Computed values

cubic Rh-Co compound RhCo7 [Fm-3m], Mn replacing Rh, site fraction 1/4
functional: r2SCAN
DOS within ~0.4 eV of E_F: 0.729 states/eV per atom
near-E_F spin polarization: -62.77 %

tetragonal Hf-Rh-Cu compound HfRh2Cu [P4/mmm]
functional: r2SCAN
DOS within ~0.4 eV of E_F: 0.808 states/eV per atom

monoclinic Co-Pt-Ni compound CoPt3Ni4 [C2]
functional: HSE06
DOS within ~0.4 eV of E_F: 0.330 states/eV per atom
near-E_F spin polarization: -41.70 %
maximum spin magnetic moment on a single atom: 2.383 μB

tetragonal rhodium cobalt palladium arsenide (RhCoPd2As2) [P-4m2], Zn replacing Pd, site fraction 1/8
functional: WC
DOS within ~0.4 eV of E_F: 0.409 states/eV per atom

rhombohedral tantalum vanadium carbide (Ta5V2C7) [R-3m], N replacing C (site 3 of 4), doped with 14.3% nitrogen
functional: HSE06
DOS within ~0.4 eV of E_F: 0.334 states/eV per atom

tetragonal Y-Ti-Pd compound YTi2Pd9 [P4/mmm], neutral Ti on the Pd site (site 2 of 4), 24-atom supercell
functional: HISS
DOS within ~0.4 eV of E_F: 0.329 states/eV per atom

NbWSe3Te [P3m1]
functional: HSE12
DOS within ~0.4 eV of E_F: 0.372 states/eV per atom

tetragonal Nb-Ru-Cu compound NbRu2Cu [P4/mmm], neutral Ru on the Cu site, 32-atom supercell
functional: BEEF-vdW
DOS within ~0.4 eV of E_F: 0.912 states/eV per atom

triclinic Ag-In-Au-Sn compound AgIn6Au5Sn3 [P1], Ga replacing In (site 1 of 6), site fraction 1/12
functional: HSEsol
DOS within ~0.4 eV of E_F: 0.288 states/eV per atom

NbWMo14 [P4/mmm], neutral H interstitial, 32-atom cell
functional: r2SCAN+SOC
DOS within ~0.4 eV of E_F: 0.550 states/eV per atom

tetragonal Au-Ag-In-Sn compound Au2AgIn2Sn [P-4m2], Li replacing Au, site fraction 1/8
functional: r2SCAN
DOS within ~0.4 eV of E_F: 0.343 states/eV per atom

cubic Nb-Co-Ni-Al compound NbCoNiAl [F-43m], neutral Nb monovacancy, 32-atom supercell
functional: TM
DOS within ~0.4 eV of E_F: 0.784 states/eV per atom
near-E_F spin polarization: -12.18 %
total magnetic moment per cell: 7.396 μB
maximum spin magnetic moment on a single atom: 1.016 μB

tetragonal Ti-V-Cr-Mn compound Ti6VCrMn8 [I4/mmm]
functional: PBEsol
remark: doubtful: the average over energy may be far from the value at the Fermi level itself, and can even change the other way
DOS within ~0.4 eV of E_F: 0.909 states/eV per atom

titanium molybdenum selenide (TiMoSe4), As replacing Se (next to 1 Mo and 2 Ti) in a sheet, doped with 4.17% arsenic
functional: LDA
DOS within ~0.4 eV of E_F: 0.632 states/eV per atom

trigonal zirconium titanium telluride (ZrTi2Te6) [P-31m]
functional: vdW-DF3-opt2
DOS within ~0.4 eV of E_F: 0.502 states/eV per atom

cubic Sr-Ca-Ir compound Sr2Ca6Ir [Fm-3m], Zr replacing Ca, site fraction 1/24
functional: r2SCAN
DOS within ~0.4 eV of E_F: 0.902 states/eV per atom